| Formula | Symmetry | System | Method | Remark | Result |
|---|---|---|---|---|---|
| SrAl2O4 | P63 | silicon-for-aluminum substitution, site 6c at 0.02 0.34 0.7 | r²SCAN with HSE06 band edges | - | transition level below conduction band (+1/-1) 0.19 eV |
| CaF2 | Pnma | scandium-for-calcium substitution | r²SCAN with HSE06 band edges | - | transition level below conduction band (-1/-2) 0.15 eV |
| Dion–Jacobson layered perovskite CsBa2Ta3O10 | - | tungsten-for-tantalum substitution, site 2h at 0.5 0.5 0.21 | r²SCAN with HSE06 band edges | further charges may be stable | transition level below conduction band (+1/0) 0.37 eV |
| collinsite (Ca2Mg(PO4)2·2H2O) | - | magnesium-on-calcium antisite defect | r²SCAN with HSE06 band edges | further charges may be stable | transition level below conduction band (0/-2) 0.18 eV |
| trirutile ZnTa2O6 | - | tungsten-for-tantalum substitution | DD-RSH-CAM | - | transition level below conduction band (-2/-3) 0.42 eV |
| scheelite ZrGeO4 | - | chlorine-for-oxygen substitution | r²SCAN with HSE06 band edges | - | transition level below conduction band (+1/-1) 0.86 eV |
| Sr2VN3 | C2/c | sulfur-for-nitrogen substitution, site 8f at 0.22 0.34 0.37 | DD-RSH-CAM | further charges may be stable | transition level below conduction band (+1/0) 1.16 eV |
| AuAlTe2 | P42/m | aluminum-on-tellurium antisite defect | r²SCAN+rVV10 with HSE06 band edges | further charges may be stable; From another starting structure this defect rearranged the whole cell, so a lower form exists, its energies are upper limits, and its levels may be wrong | transition level below conduction band (-2/-3) 0.21 eV |